Calculated properties

[transition-state theory on r2SCAN+rVV10] otherwise hydrogen-covered germanium (110) surface, reaction GeCl3* + H* → GeCl2* + HCl(g) (elimination from an adsorbed fragment; the group's Cl leaves with the other site's H) at two bonded surface atoms (Ge-GeCl3 and Ge-H), A = 1.36 nm² per surface cell (remark: not checked against measurements; the products lie above the transition state): base-10 logarithm of the barrier-crossing rate constant in s⁻¹ at 300 °C = -3.0, base-10 logarithm of the barrier-crossing rate constant in s⁻¹ at 400 °C = -0.5, base-10 logarithm of the barrier-crossing rate constant in s⁻¹ at 500 °C = 1.3
[transition-state theory on rev-vdW-DF2//r2SCAN+rVV10] hydroxylated monoclinic HfO2(001), with 7.6 bridging OH per nm², reaction O-H* + O-InMe2* → (O)2InMe* + CH4 (later ligand exchange; following O-H* + InMe3 → O-InMe2* + CH4; the grafted In is bonded to two O of the surface), 1.06 nm² cell (remark: r2SCAN+rVV10 missed its lab check on barriers): common logarithm of the barrier-crossing rate coefficient in s⁻¹ at 100 °C = 0.8, common logarithm of the barrier-crossing rate coefficient in s⁻¹ at 200 °C = 3.6, common logarithm of the barrier-crossing rate coefficient in s⁻¹ at 300 °C = 5.4, common logarithm of the barrier-crossing rate coefficient in s⁻¹ at 400 °C = 6.7
[transition-state theory on rev-vdW-DF2//r2SCAN+rVV10] α-cristobalite SiO2(101) surface with 4.9 single silanol groups/nm², reaction O-La(iPrCp)2* + H2O + H2O → O-La(iPrCp)(OH)* + iPrCpH + H2O (co-reactant's ligand exchange; following O-H* + La(iPrCp)3 → O-La(iPrCp)2* + iPrCpH; the grafted La is bonded to two O and two OH of the surface), in-plane supercell area of 1.63 nm² (remark: r2SCAN+rVV10 missed its lab check on barriers; a higher saddle may lie on the way; the products lie above the transition state): common logarithm of the rate coefficient in s⁻¹ for reaction from the adsorbed state at T = 100 °C = -3.2, common logarithm of the rate coefficient in s⁻¹ for reaction from the adsorbed state at T = 200 °C = 0.3, common logarithm of the rate coefficient in s⁻¹ for reaction from the adsorbed state at T = 300 °C = 2.5, common logarithm of the rate coefficient in s⁻¹ for reaction from the adsorbed state at T = 400 °C = 4.1
[transition-state theory on r2SCAN+rVV10] Ni(111) at a terrace loading of 1.2 F/nm², etch step *Ni + *F → NiF(g) (the Ni is an adatom, and takes F from the terrace), surface area of 0.83 nm² per cell (remark: not checked against measurements; a higher saddle may lie on the way; the products lie above the transition state): log10 of the first-order rate constant k (s⁻¹) for crossing the barrier at 25 °C = 9.1, log10 of the first-order rate constant k (s⁻¹) for crossing the barrier at 250 °C = 10.7, log10 of the first-order rate constant k (s⁻¹) for crossing the barrier at 600 °C = 11.6
[transition-state theory on HSE06-D3(BJ)//r2SCAN+rVV10] hydroxylated hexagonal La2O3(0001) at a coverage of 10.0 OH per nm², reaction O-H* + O-La(iPrCp)2* → (O)2La(iPrCp)* + iPrCpH (later ligand exchange; following O-H* + La(iPrCp)3 → O-La(iPrCp)2* + iPrCpH; the grafted La is bonded to one O and two OH of the surface), A = 1.20 nm² per surface cell (remark: r2SCAN+rVV10 missed its lab check on barriers; the products lie above the transition state): base-10 logarithm of the barrier-crossing rate constant in s⁻¹ at 100 °C = -0.1, base-10 logarithm of the barrier-crossing rate constant in s⁻¹ at 200 °C = 2.6, base-10 logarithm of the barrier-crossing rate constant in s⁻¹ at 300 °C = 4.4, base-10 logarithm of the barrier-crossing rate constant in s⁻¹ at 400 °C = 5.6
[transition-state theory on r2SCAN+rVV10] OH-terminated anatase TiO2(001) with 4.7 terminal OH groups per nm², reaction O-H* + ZrCl4 → O-ZrCl3* + HCl (first ligand exchange), A = 1.28 nm² per surface cell (remark: this method missed its lab check on barriers): log10 of the rate coefficient in s⁻¹ for crossing the barrier out of the adsorbed state at 100 °C = 3.4, log10 of the rate coefficient in s⁻¹ for crossing the barrier out of the adsorbed state at 200 °C = 5.3, log10 of the rate coefficient in s⁻¹ for crossing the barrier out of the adsorbed state at 300 °C = 6.6, log10 of the rate coefficient in s⁻¹ for crossing the barrier out of the adsorbed state at 400 °C = 7.5
[transition-state theory on rev-vdW-DF2//r2SCAN+rVV10] otherwise hydrogen-covered silicon (110) surface, reaction SiH2Cl2(g) → SiH2Cl* + Cl* (dissociative adsorption) at two top atoms that face each other across a trough (bare Si and bare Si), A = 1.25 nm² per surface cell (remark: r2SCAN+rVV10 missed its lab check on barriers; a lower path may exist): log10 of the rate coefficient in s⁻¹ for crossing the barrier out of the adsorbed state at 800 °C = 10.9
[transition-state theory on HSE06-D3(BJ)//r2SCAN+rVV10] (0001) face of beta-Si3N4 carrying 6.0 NH2 and 6.0 NH groups per square nanometer, etch step (*N)2(*NH)SiCl + HF(g) + H2O(g) → (*N)2(*NH)SiF + HCl(g) + H2O(g) (HF replacing Cl, with H2O as the proton's relay), simulation cell of 1.50 nm² (remark: r2SCAN+rVV10 missed its lab check on barriers; a higher saddle may lie on the way): common logarithm of the rate coefficient in s⁻¹ for crossing the barrier from the adsorbed state at 25 °C = -19.7, common logarithm of the rate coefficient in s⁻¹ for crossing the barrier from the adsorbed state at 250 °C = -5.3, common logarithm of the rate coefficient in s⁻¹ for crossing the barrier from the adsorbed state at 600 °C = 2.5
[transition-state theory on RPBE//r2SCAN+rVV10] RuAl(110) with a terrace Br coverage of 1.0 nm⁻², etch step *RuBr + *Br → RuBr2(g) (the Ru is an adatom, and takes Br from the terrace), surface area of 1.00 nm² per cell (remark: not checked against measurements; a higher saddle may lie on the way; its electronic state is in doubt; r2SCAN+rVV10's magnetism here may be an artefact; the products lie above the transition state): log10 of the first-order rate constant k (s⁻¹) for crossing the barrier at 25 °C = 1.1, log10 of the first-order rate constant k (s⁻¹) for crossing the barrier at 250 °C = 5.9, log10 of the first-order rate constant k (s⁻¹) for crossing the barrier at 600 °C = 8.4
[transition-state theory on rev-vdW-DF2//r2SCAN+rVV10] otherwise uncovered (110) surface of InAs, reaction H* + H* → H2(g) (recombinative desorption) at two top atoms that face each other across a trough (In-H and As-H), A = 1.57 nm² per surface cell (remark: r2SCAN+rVV10 missed its lab check on barriers): base-10 logarithm of the barrier-crossing rate constant in s⁻¹ at 400 °C = 9.6, base-10 logarithm of the barrier-crossing rate constant in s⁻¹ at 550 °C = 10.2, base-10 logarithm of the barrier-crossing rate constant in s⁻¹ at 700 °C = 10.6
[transition-state theory on rev-vdW-DF2//r2SCAN+rVV10] bare NiO(100) surface, etch step CCl4(g) → CCl3 (on 2 Ni) + Cl (on 1 Ni), where the CCl3 is held only through its Cl, with no bond from its C to the surface (CCl4 breaking its C-Cl bond), surface area of 1.38 nm² per cell (remark: not checked against measurements; a spin crossing wasn't calculated; its electronic state is in doubt; no Hubbard U): log10 of the unimolecular rate constant in s⁻¹ at 25 °C, adsorbed state to transition state = 9.1, log10 of the unimolecular rate constant in s⁻¹ at 250 °C, adsorbed state to transition state = 11.0, log10 of the unimolecular rate constant in s⁻¹ at 600 °C, adsorbed state to transition state = 12.0
[transition-state theory on ωB97M-V//r2SCAN+rVV10] hydroxylated rutile SnO2(110) with 4.7 terminal OH and 4.7 μ-OH per nm², reaction OH* + AcOH → OAc* + H2O (surface group's replacement), A = 1.29 nm² per surface cell (remark: not checked against measurements; sensitive to the slab's thickness): log10 of the rate coefficient in s⁻¹ for crossing the barrier out of the adsorbed state at 300 °C = 3.2, log10 of the rate coefficient in s⁻¹ for crossing the barrier out of the adsorbed state at 400 °C = 4.4
[transition-state theory on r2SCAN+rVV10] clean Ag(111), etch step CCl4(g) → CCl3 (on 1 Ag) + Cl (on 3 Ag) (CCl4 breaking its C-Cl bond), surface area of 1.15 nm² per cell (remark: not checked against measurements): log10 of the unimolecular rate constant in s⁻¹ at 25 °C, adsorbed state to transition state = 10.2, log10 of the unimolecular rate constant in s⁻¹ at 250 °C, adsorbed state to transition state = 11.4, log10 of the unimolecular rate constant in s⁻¹ at 600 °C, adsorbed state to transition state = 12.1
[transition-state theory on HSE06-D3(BJ)//r2SCAN+rVV10] CoCl2 (10-14) with one CoCl2 unit added, ligand transfer Cl* + H(Me2amd) → Me2amd* + HCl (Me2amd = N,N'-dimethylacetamidinate), which hands Me2amd to the added Co atom (originally bonded to 4 Cl), surface area of 1.49 nm² per cell (remark: r2SCAN+rVV10 missed its lab check on barriers; the products lie above the transition state): log10 of the unimolecular rate constant in s⁻¹ at 150 °C, adsorbed state to transition state = -4.5, log10 of the unimolecular rate constant in s⁻¹ at 250 °C, adsorbed state to transition state = -0.9, log10 of the unimolecular rate constant in s⁻¹ at 350 °C, adsorbed state to transition state = 1.6
[transition-state theory on r2SCAN+rVV10] clean InN(0001) surface with indium adatoms in a (2×2) arrangement, reaction Si2H6(g) → SiH3* + SiH3* (dissociative adsorption; SiH3 goes to the In adatom and SiH3 to the In rest atom) at an adatom and the nearest rest atom (bare In and bare In), A = 1.30 nm² per surface cell (remark: this method missed its lab check on barriers; a lower path may exist; its electronic state is in doubt; the surface has already gained unpaired spins): log10 of the rate coefficient in s⁻¹ for crossing the barrier out of the adsorbed state at 400 °C = 5.2, log10 of the rate coefficient in s⁻¹ for crossing the barrier out of the adsorbed state at 550 °C = 6.5, log10 of the rate coefficient in s⁻¹ for crossing the barrier out of the adsorbed state at 700 °C = 7.4
[transition-state theory on HSE06-D3(BJ)//r2SCAN+rVV10] hydroxylated bixbyite In2O3(111), OH_br density = 3.4 nm⁻² (br = bridging), reaction O-H* + InMe2(OiPr) → O-InMe(OiPr)* + CH4 (first ligand exchange), A = 1.78 nm² per surface cell (remark: r2SCAN+rVV10 missed its lab check on barriers): log10 of the rate coefficient in s⁻¹ for crossing the barrier out of the adsorbed state at 100 °C = -6.7, log10 of the rate coefficient in s⁻¹ for crossing the barrier out of the adsorbed state at 200 °C = -2.4, log10 of the rate coefficient in s⁻¹ for crossing the barrier out of the adsorbed state at 300 °C = 0.4, log10 of the rate coefficient in s⁻¹ for crossing the barrier out of the adsorbed state at 400 °C = 2.3
[transition-state theory on HSE06-D3(BJ)//r2SCAN+rVV10 with a ωB97M-V cluster correction] OH/H-terminated Si0.5Ge0.5(100) (OH on Si and H on Ge in each dimer, alternating sides of the row), etch step (*Ge)(*GeH)(*Si)Si(OH) + HF(g) → (*Ge)(*Si)SiF(OH) + *GeH2 (HF breaking the Si-Ge dimer bond), attack on the 2.46 Å bond of Si, initial distances to O, Si, Ge and Ge of 1.66, 2.36, 2.40 and 2.46 Å respectively, 1.22 nm² slab cell (remark: r2SCAN+rVV10 missed its lab check on barriers; one random arrangement of the alloy): common logarithm of the rate coefficient in s⁻¹ for crossing the barrier from the adsorbed state at 25 °C = -16.1, common logarithm of the rate coefficient in s⁻¹ for crossing the barrier from the adsorbed state at 250 °C = -3.7, common logarithm of the rate coefficient in s⁻¹ for crossing the barrier from the adsorbed state at 600 °C = 3.0
[transition-state theory on ωB97M-V//r2SCAN+rVV10] fluorinated α-Al2O3 (0001) surface with an F coverage of 10.2 nm⁻², ligand transfer F* + Zn(CH3)2 → CH3* + ZnF(CH3), which hands CH3 to a top Al atom (originally bonded to 2 O and 2 F), surface area of 1.37 nm² per cell (remark: r2SCAN+rVV10 missed its lab check on barriers; the products lie above the transition state; the starting site has a lower form): log10 of the unimolecular rate constant in s⁻¹ at 150 °C, adsorbed state to transition state = 10.9, log10 of the unimolecular rate constant in s⁻¹ at 250 °C, adsorbed state to transition state = 11.1, log10 of the unimolecular rate constant in s⁻¹ at 350 °C, adsorbed state to transition state = 11.2
[transition-state theory on HSE06-D3(BJ)//r2SCAN+rVV10 with a CCSD(T) cluster correction] 4H-SiC(0001) with 1 ML H (one per top Si), reaction Si-H* + ZnEt2 → Si-ZnEt* + C2H6 (ligand exchange on a hydrogen-ended surface), in-plane supercell area of 0.98 nm² (remark: not checked against measurements; on the hexagonally stacked one of this polytype's two terraces): common logarithm of the rate coefficient in s⁻¹ for reaction from the adsorbed state at T = 300 °C = -3.9, common logarithm of the rate coefficient in s⁻¹ for reaction from the adsorbed state at T = 400 °C = -1.4
[transition-state theory on r2SCAN+rVV10] otherwise uncovered (110) surface of GaAs, reaction CH3* + H* → CH4(g) (recombinative desorption) at two bonded surface atoms (Ga-CH3 and N-H), A = 1.35 nm² per surface cell (remark: this method missed its lab check on barriers): base-10 logarithm of the barrier-crossing rate constant in s⁻¹ at 400 °C = -1.0, base-10 logarithm of the barrier-crossing rate constant in s⁻¹ at 550 °C = 1.6, base-10 logarithm of the barrier-crossing rate constant in s⁻¹ at 700 °C = 3.4
[transition-state theory on RPBE//r2SCAN+rVV10] bare monoclinic ZrO2(-111), reaction TiCl3* → TiCl2* + Cl* (further dissociation; following TiCl4 → TiCl3* + Cl*; the grafted Ti is bonded to two O of the surface), A = 1.33 nm² per surface cell (remark: not checked against measurements): base-10 logarithm of the barrier-crossing rate constant in s⁻¹ at 100 °C = 11.4, base-10 logarithm of the barrier-crossing rate constant in s⁻¹ at 200 °C = 11.6, base-10 logarithm of the barrier-crossing rate constant in s⁻¹ at 300 °C = 11.7, base-10 logarithm of the barrier-crossing rate constant in s⁻¹ at 400 °C = 11.8
[transition-state theory on rev-vdW-DF2//r2SCAN+rVV10] Ta(110) with 4.9 Cl per nm² on its terrace, etch step *TaOCl + *Cl → TaOCl2(g) (the Ta is an adatom, and takes Cl from the terrace), 1.23 nm² cell (remark: not checked against measurements; the products lie above the transition state): log10 of the first-order rate constant k (s⁻¹) for crossing the barrier at 25 °C = 4.3, log10 of the first-order rate constant k (s⁻¹) for crossing the barrier at 250 °C = 7.8, log10 of the first-order rate constant k (s⁻¹) for crossing the barrier at 600 °C = 9.6
[transition-state theory on RPBE//r2SCAN+rVV10] NH2/OH/NH-terminated a-Si2N2O (1.7, 3.4 and 3.4 groups/nm², respectively), etch step (*N)(*O)2Si(NH2) + HCl(g) → (*N)(*O)2SiCl + NH3(g) (HCl replacing NH2), Si site with initial bond lengths Si-O 1.63, 1.64 Å and Si-N 1.71, 1.72 Å, breaking the 1.71 Å bond, 1.18 nm² cell (remark: r2SCAN+rVV10 missed its lab check on barriers; a higher saddle may lie on the way; a proton is already shared or passed in the adsorbed state; its edge-sharing tetrahedra may be unusually reactive; one patch of a glass that a learned potential made; one site of one small amorphous model; the saddle covers only a later part of the step; the surface is metastable, as it has a lower form): common logarithm of the rate coefficient in s⁻¹ for crossing the barrier from the adsorbed state at 25 °C = -0.5, common logarithm of the rate coefficient in s⁻¹ for crossing the barrier from the adsorbed state at 250 °C = 5.3
[transition-state theory on HSE06-D3(BJ)//r2SCAN+rVV10] (110) face of GaP, otherwise bare, reaction SH* → S* + H* (decomposition of an adsorbed fragment; the group's H moves to a surface P atom that is three or more bonds from its site, and its S atom bonds to a surface Ga atom that is two bonds from its site) at two bonded surface atoms (Ga-SH and P-H), in-plane supercell area of 1.25 nm² (remark: r2SCAN+rVV10 missed its lab check on barriers): log10 of the rate constant of crossing the barrier in s⁻¹ from the start of the path at 400 °C = 6.3, log10 of the rate constant of crossing the barrier in s⁻¹ from the start of the path at 550 °C = 7.2, log10 of the rate constant of crossing the barrier in s⁻¹ from the start of the path at 700 °C = 7.9